Simulation summary

rev-vdW-DF2 gives the Rh_Si defect 0.3 Å beneath the Ni/Si-terminated (111) surface of NiSi (rhodium atom shifts off its nominal site on relaxing, crystal axes b < a < c) (remark: this method missed its lab check on pure metals; a host atom moved far off its site) a Rh_Si defect formation energy with chemical potentials from solid Rh and solid Si of 0.92 eV and an energy of segregation from the corresponding site 4.9 Å deep to this site (negative if favorable) of -0.77 eV.
optB88-vdW//rev-vdW-DF2 gives H2 adsorbed on Al/Sc-terminated Al3Sc(111) precovered with 8.6 CH3 per nm² (1.16 nm² cell) (remark: the same calculation in rev-vdW-DF2 missed its lab check on clean surfaces) an energy of adsorption (negative = exothermic) of -0.09 eV.
DFT-r2SCAN gives P on a Si site at the Si-terminated NiSi₂(111)/N-terminated TiN(111) coincidence interface (solute on an Si site 1.7 Å from the interface, one per 0.88 nm², 7:12 cell match, 10.9° rotation, TiN strain -2.8% and -2.8%) (remark: not checked against measurements; an idealized interface, with no sites tried inside the TiN) an E_seg relative to a substitutional site in bulk NiSi₂ (negative if bound) of -0.68 eV.
DD-PBE0 on HSE06 geometries gives F on O's site next to Ti on Hf's site in monoclinic HfO2 (space group P21/c) (charge 0, spin 1/2, on the O site with 3 Hf at a mean 2.08 Å, about C1 symmetry, nucleus: Hf with 7 O at 2.06 to 2.26 Å, 3.33 Å from the atom with the most spin) (remark: hardly checked against measurements for such a metal; the isotropic part lacks core polarization) an isotropic hyperfine coupling constant of ¹⁷⁷Hf of 8.89 MHz and a dipolar ¹⁷⁷Hf hyperfine coupling constant T (A∥ = a_iso + 2T) of 0.25 MHz.